Calculated properties

| Crystal | System | Method | Remark | Log10 of the equilibrium fractional coverage by the intact molecule, ignoring reactions (250 °C) |
|---|---|---|---|---|
| bare TiN(100) | SiH3(NSi2H6) adsorbed on a full inhibitor layer of butanethiol (bound by BuSH → C4H9S* + ½ H2; 5.6 per nm²), 1.78 nm² cell, gas at 10 Pa | transition-state theory on r²SCAN+rVV10 | not checked against measurements; the reference layer relaxed to a lower form; with estimated vibrations | -9.8 |